compound, symmetry, theory, remark, result
InTlS, P2₁/m, r²SCAN+rVV10, -, interband absorption edge 0.34 eV; solar-weighted absorptance of an optically thick sample 55 %; luminous transmittance of a 10 nm thick film 27 %; width of the hyperbolic frequency range 0.00 eV; interband ε2 averaged over 800–2500 nm 10
Ba2PaO3N, Immm, r2SCAN, -, mean net atomic charge of Ba from Bader analysis 1.53 e; mean net atomic charge of Pa from Bader analysis 2.73 e; mean net atomic charge of O from Bader analysis -1.38 e; mean net atomic charge of N from Bader analysis -1.64 e
Zr₅Sb₃, P6₃/mcm, r2SCAN, elastically unstable, elastic stiffness constant C11 137 GPa; elastic stiffness constant C12 113 GPa; elastic stiffness constant C13 51.9 GPa; elastic stiffness constant C33 224 GPa; elastic stiffness constant C44 -17.1 GPa
Al₇Pd₄La₃, C2/m, r2SCAN, -, E_form -0.78 eV per atom
Sn₂MgNa₂Se₆, C2/m, r²SCAN+rVV10, -, "density-of-states mass of conduction electrons 1.2 m₀; effective density of states at the conduction band edge at 300 K 3.4e+19 cm⁻³; gap to the next-higher conduction band 0.60 eV; valence-band hole effective mass 0.63 m₀; m*_DOS,h 3.7 m₀; effective density of states in the valence band at 300 K 1.8e+20 cm⁻³"
C36H44, P-1, HSE06, -, computed minimum vertical gap between the valence and conduction bands 3.09 eV; computed fundamental gap including spin–orbit effects 3.02 eV
RbSH, P2₁/m, r²SCAN+rVV10, -, electron band mass 0.41 m₀
La₄Ge₂SeS, P2/m, r²SCAN+rVV10, -, La–Ge nearest-neighbor distance 3.03 Å; La–S nearest-neighbor distance 3.08 Å; La–Se nearest-neighbor distance 3.11 Å
VZnSiO₅, P1̄, r²SCAN+U, -, "density-of-states mass of conduction electrons 3.3 m₀; effective density of states at the conduction band edge at 300 K 1.5e+20 cm⁻³; CB1–CB2 separation within the CBM spin channel 0.06 eV; E_CBM(opposite spin) − E_CBM 0.81 eV; valence-band hole effective mass 4.4 m₀; m*_DOS,h 5.2 m₀"
C₁₁H₁₄N₄O₉, P2₁, r²SCAN+rVV10, -, distance to the convex hull 432 meV atom⁻¹; cohesive energy Ec 4.59 eV per atom; calculated density 1.68 g/cc
Ga₄Pd₃Sr₂Ge, P4̄m2, r2SCAN, -, reflectance at 450 nm 55 %; reflectance at 550 nm 69 %; reflectance at 633 nm 68 %; reflectance at 650 nm 68 %
Tl2MoF6, P-3m1, r²SCAN+U shifted to the HSE06 gap, -, long-wavelength refractive index 1.82; high-frequency dielectric constant 3.31; index of refraction n for 589 nm light 1.86; long-wavelength refractive-index anisotropy 0.031; birefringence value (Δn) at λ = 589 nm 0.036; direct absorption edge (α = 1 μm⁻¹) 4.04 eV
Pb₃Zr₅Te, P6₃/mcm, r2SCAN, -, shear modulus G 56.8 GPa; modulus of elasticity in tension 144 GPa; lateral contraction ratio ν 0.27; calculated density 9.55 g/cc; bulk modulus B 101 GPa; universal anisotropy index (5G_V/GR + KV/KR − 6) 0.05
Pd₅FeMn₂, I4/mmm, r2SCAN, -, reflectance at 450 nm 60 %; reflectance at 550 nm 61 %; reflectance at 633 nm 61 %; reflectance at 650 nm 60 %
FeMn₇Ca₅Sr₃O₂₄, Cm, r²SCAN+U, -, net magnetization 0.19 T; spin polarization at the Fermi level 92 %
Zn₂Cu₄Ni₃, C2/m, r2SCAN, -, resistivity–mean free path product along the worst axis 8.50 ×10⁻¹⁶ Ω m²